Calculated properties

The Pd interstitial in Si-I (charge 0) was studied in DFT (r2SCAN) (remark: such values missed their lab check; one k-point can split like atoms by about 0.3 eV; the frozen core may make Si's shifts 10 to 20% too large), where its initial-state shift in Si 2p core-electron binding energy (ΔCEBE) from its perfect-crystal value, for a single atom 2.4 Å from the defect center equals 0.13 eV, its initial-state chemical shift of the Si 2p binding energy with respect to the defect-free host, averaged over 3 atoms located 2.5 Å from the center of the defect equals 0.13 eV, its initial-state chemical shift of the Si 2p binding energy with respect to the defect-free host, averaged over 3 atoms located 2.7 Å from the center of the defect equals 0.11 eV, its initial-state chemical shift of the Si 2p binding energy with respect to the defect-free host, averaged over 3 atoms located 2.8 Å from the center of the defect equals 0.10 eV and its initial-state chemical shift of the Si 2p binding energy with respect to the defect-free host, averaged over 5 atoms located 4.5 Å from the center of the defect equals 0.00 eV. O in place of one Ru atom 4.4 Å below the Ru(10-11) surface (O relaxes off the site) was studied in rev-vdW-DF2 (remark: this method missed its lab check on pure metals), where its formation energy of substitutional O on the Ru site relative to H₂O(g) − H₂(g) and Ru(s) equals 3.78 eV. Within RPBE//rev-vdW-DF2, the reaction of surface-bound NH₃ with one chlorine adatom that leaves NH₂ and HCl adsorbed on the Mo/N-terminated (001) face of beta-phase Mo₂N (remark: the program warned about an electronic state) is found to have an activation energy Ea (reference: reactants adsorbed separately) of 1.76 eV. Within r2SCAN on HSE06 geometries, Ga on In's site in bixbyite In2O3 (space group Ia-3) (charge +1, spin 1/2, on the In site with 6 O at a mean 2.18 Å, about C1 symmetry, nucleus: In with 5 O at 2.09 to 2.19 Å, 2.54 Å from the atom with the most spin) (remark: the isotropic part lacks core polarization) is found to have an isotropic part of the ¹¹⁵In hyperfine interaction of -200 MHz and an anisotropic ¹¹⁵In hyperfine interaction constant b (A∥ = a + 2b) of -1.71 MHz. gaseous WF5(OSiMe3) (name: pentafluoro(trimethylsiloxo)tungsten) was studied in ωB97X-D3(BJ), where its distance from central W to ligand F equals 1.852 angstrom, its internuclear separation R(W–O) equals 1.804 angstrom, its smallest F–W–F valence angle equals 87 °, its largest angle subtended at W by two F atoms equals 176 °, its min ∠F-W-O equals 92 ° and its largest angle subtended at W by F and O equals 179 °. Al-substituted 4H-SiC (P63mc, 2.08% of C atoms replaced, dopant density 1.0×10²¹ cm⁻³) (periodic array of neutral dopants, site beside 4 Si (hexagonal), at the undoped r2SCAN lattice, site symmetry 3m, no spin-orbit coupling) was studied in LAK on r2SCAN geometries (remark: not checked against measurements; another form is close in energy, and other methods may prefer it), where its band velocity relative to the undoped band's (corrected for the array's band folding, valence band, at the level that one hole per dopant would reach) equals 0.80, its unfolded valence-band spectral weight retained at the filling level for one hole per dopant atom equals 75 %, its share of the band on Al (valence band, at the level that one hole per dopant would reach) equals 0.6 % and its share of the band on the replaced atom before doping (valence band, at the level that one hole per dopant would reach) equals 1.6 %. Cu substituting for Si in α-quartz SiO₂ (space group P3₂21) (net spin 2 μB at charge -1 and 1 μB at charge -2) was studied in hybrid DFT (HSE06) (remark: such barriers missed their lab check, and real ones can be far lower), where its Marcus-theory energy barrier to electron capture, initial charge -1 equals 1.38 eV. Within rev-vdW-DF2//r2SCAN+rVV10, (cyclopentadienyl)tris(dimethylamido)hafnium adsorbed on a full inhibitor layer of methanethiol (bound by MeSH + OH* → CH3S* + H2O; 3.3 per nm²) on amorphous HfO₂ with 6.7×10¹⁴ OH/cm² (1.19 nm² cell) (remark: not checked against measurements; one patch of a glass that a learned potential made) is found to have an E_ads of the molecule (negative = bound) of -0.88 eV. Within PBE0-D3(BJ)/SMD//B3LYP-D4, water attack facilitated by H₃PO₄(aq) on the SiN_x model cluster Si(NH₂)₃-NHSiF₃ with rupture of the Si–N bond (3 further explicit waters, etchant at 1 mol/L, associative path) (remark: this method missed its lab check; the change with temperature is unreliable; probably overstates the barrier, as another protonated group would leave first; ωB97M-V's Si-N barriers are far below those from measured etch rates) is found to have a log10 of the pseudo-first-order Eyring rate constant per bond in s⁻¹ at 80 °C and 1 mol/L etchant of -4.3 and a log10 of the pseudo-first-order Eyring rate constant per bond in s⁻¹ at 160 °C and 1 mol/L etchant of -1.0. a single Cu adatom on the Mo(110) surface whose outermost layer is one-quarter Co was studied in DFT-PBEsol (remark: the added element's arrangement is assumed), where its place-exchange energy with a surface atom equals 0.524 eV. An In atom (bonded to 5 O and 1 H; to 5 O without the defect; 1.79 Å from the defect) at interstitial H (charge -1; as H on metal; nearest metals Ga at 1.7 Å, In at 1.8 Å, Zn at 2.7 Å, In at 3.2 Å and In at 3.3 Å) in a-In–Ga–Zn–O with cation ratio In:Ga:Zn = 3:1:1 was studied in DFT (r2SCAN) (remark: such values missed their lab check, which had only other elements; a learned potential made the glass; usually not the lowest form at this charge), where its quadrupole coupling constant C_Q of ¹¹⁵In equals -266 MHz and its η (EFG) equals 0.81. Within B2GP-PLYP-D3(BJ)//ωB97X-D3(BJ), the gas-phase dissociative ionization e⁻ + Si2Me6 → SiMe2(SiMe3) + CH3⁺ + 2 e⁻ (remark: not checked against measurements) is found to have a thermochemical reaction threshold ΔE(0 K) of 13.43 eV.